First-principles data

## C₂₀H₁₄N₄ (P-1, No. 2)
HSE06+D3 results
longest distance from C to its first shell of neighbours: 1.435 Å

## CO2 (Pbcn), at 4 GPa
HSE06+D3 results
longest distance from C to its first shell of neighbours: 1.160 Å
change in volume: -22.54 %

## C₆H₅NO₃ (P2₁/m, No. 11), at 1 GPa
HSE06+D3 results
longest distance from C to its first shell of neighbours: 1.494 Å
change in volume: -6.086 %

## C₂H₂N₆O₄ (P2₁/c, No. 14), at 4.5 GPa
r²SCAN+D3(BJ) results
longest distance from C to its first shell of neighbours: 1.430 Å
change in volume: -15.11 %